Computed values

Formula, Case, Method, Remark, Result
amorphous In-Ga-Zn oxide (In:Ga:Zn = 1:1:2), "O atom (bonded to 2 Ga and 1 Zn; 3.44 Å from the defect) at interstitial H (charge -1; as H on metal; nearest metals Zn at 1.6 Å, Zn at 1.9 Å, Ga at 2.5 Å, Zn at 2.6 Å and Ga at 3.0 Å)", r2SCAN, such values missed their lab check; a learned potential made the glass; usually not the lowest form at this charge, quadrupole coupling C_Q of ¹⁷O 5.76 MHz; field-gradient asymmetry η 0.28
amorphous Ga-Zn oxide (Ga:Zn = 5:1), "O atom (bonded to 3 Ga; 3.64 Å from the defect) at an O vacancy (charge +2; the missing O was bonded to 3 Ga; nearest metals Ga at 1.8 Å, Ga at 2.4 Å, Ga at 2.6 Å, Ga at 2.9 Å and Ga at 3.3 Å)", LAK on r²SCAN geometries, such values missed their lab check; a learned potential made the glass; includes a lasting rearrangement of the glass, quadrupole coupling C_Q of ¹⁷O 5.60 MHz
a-In–Ga–Zn–O with cation ratio In:Ga:Zn = 1:2:1, "O atom (bonded to 2 Ga and 1 Zn at 1.83 to 1.94 Å), pristine, quenched model 8", LAK on r²SCAN geometries, such values missed their lab check; a learned potential made the glass, quadrupole coupling C_Q of ¹⁷O 4.82 MHz
a-InGaO (In:Ga = 1:5), "O atom (bonded to 3 Ga; to 2 Ga without the defect; 3.75 Å from the defect) at interstitial H (charge -1; as a hydroxyl; nearest metals Ga at 2.5 Å, Ga at 2.5 Å, Ga at 2.6 Å, Ga at 2.6 Å and Ga at 2.9 Å)", r2SCAN, "such values missed their lab check; a learned potential made the glass; metals trap two of the electrons, and in HSE06 such forms are almost never as stable as charge +1; includes a lasting rearrangement of the glass; the sign means little, as η is near 1", quadrupole coupling C_Q of ¹⁷O -5.04 MHz; field-gradient asymmetry η 0.99
amorphous In-Zn oxide (In:Zn = 2:1), "O atom (bonded to 3 In and 1 Zn; 2.96 Å from the defect) at interstitial H (charge -1; as H on metal; nearest metals Zn at 1.8 Å, In at 1.9 Å, Zn at 2.3 Å, Zn at 2.9 Å and In at 3.5 Å)", LAK on r²SCAN geometries, such values missed their lab check; a learned potential made the glass; usually not the lowest form at this charge, quadrupole coupling C_Q of ¹⁷O 2.87 MHz
amorphous In-Ga-Zn oxide (In:Ga:Zn = 2:1:2), "O atom (bonded to 1 In and 3 Zn; 2.66 Å from the defect) at an O vacancy (charge +2; the missing O was bonded to 2 In and 1 Zn; nearest metals In at 1.7 Å, In at 2.4 Å, Zn at 2.8 Å, Ga at 3.1 Å and Zn at 3.5 Å)", HSE06 on r²SCAN geometries, such values missed their lab check; a learned potential made the glass, quadrupole coupling C_Q of ¹⁷O -2.43 MHz
a-In–Ga–Zn–O with cation ratio In:Ga:Zn = 3:2:1, "O atom (bonded to 3 In and 1 Ga; 2.90 Å from the defect) at interstitial H (charge -1; as H on metal; nearest metals In at 1.8 Å, Ga at 1.9 Å, Ga at 2.3 Å, In at 2.6 Å and Ga at 3.7 Å)", LAK on r²SCAN geometries, such values missed their lab check; a learned potential made the glass; usually not the lowest form at this charge; includes a lasting rearrangement of the glass, quadrupole coupling C_Q of ¹⁷O 3.15 MHz
a-GaZnO (Ga:Zn = 1:1), "O atom (bonded to 2 Ga and 2 Zn; 3.36 Å from the defect) at an O vacancy holding one H (charge +1; as H on metal; the missing O was bonded to 1 Ga and 2 Zn; nearest metals Zn at 1.7 Å, Zn at 2.0 Å, Ga at 2.9 Å, Ga at 3.0 Å and Ga at 3.4 Å)", r2SCAN, such values missed their lab check; a learned potential made the glass, quadrupole coupling C_Q of ¹⁷O 2.82 MHz; field-gradient asymmetry η 0.41